DFT results

Within OFR2, W2CuRuIr2Rh2 (C222, #21) (remark: doubtful: it includes the strain energy of another functional's geometry) is found to have a ΔH_mix relative to WCuIrRh (I-4m2) and WRuIrRh (I-4m2) of 18.58 meV/atom.